1. WMo3N4 (P3m1), P3m1 order with 12% unlike pairs: PET-OMat-S (machine-learned potential) B0 358 GPa
2. GaYPSb (No. 25): PET-OMAD-S (machine-learned potential) (remark: without LO-TO splitting) highest optical phonon frequency at Γ 301 1/cm
3. Ti3NbO8 (No. 12), -3% biaxial strain in the (001) plane, other dimensions held: DFT-PBEsol (remark: doubtful) N(E) within ~0.4 eV of EF 0.324 states/eV per atom
4. Na3CaBiSe4 (P-43m): DFT-PBEsol G_Hill 6.23 GPa, E_Hill 17.58 GPa, stiffness matrix element C11 45.88 GPa, stiffness matrix element C12 26.73 GPa, stiffness matrix element C44 4.64 GPa
5. osmium sesquisilicide (Os2Si3) (No. 116): r2SCAN+rVV10 (remark: doubtful: it includes the strain energy of another functional's geometry) heat of formation -0.43 eV/atom [measured: Os2Si3 (Pbcn): formation enthalpy = -49.5 kcal/mol (298 K)]
6. Fe2Mn (No. 12), -2.4% uniaxial strain along [001]: MACE-MPA-0 (machine-learned potential) (remark: doubtful) cell volume per atom 10.5 Å3/atom
7. molybdenum diselenide (MoSe2), atomically thin sheet, +3% biaxial strain in its plane: DFT-PBEsol (remark: without LO-TO splitting) highest optical phonon frequency at Γ 347 1/cm
8. HgPbS2 (No. 156): GLLB-SC computed band-gap energy 1.49 eV